Calculated properties

Crystal, Space group, System, Method, Remark, Formation enthalpy [eV]
rhombohedral copper indium hafnium oxide CuInHf2O6, "R3, No. 146", "neutral point defect In_Hf (site 1 of 2), supercell size: 40 atoms, reference: pure elements", HSE06+D3(BJ), doubtful: it includes the strain energy of another functional's geometry, 6.6
monoclinic ordered Hf0.25Zr0.5Ti0.25O2, "C2/m, No. 12", "neutral point defect V_Zr, supercell size: 36 atoms, reference: pure elements", r²SCAN+rVV10, -, 17.7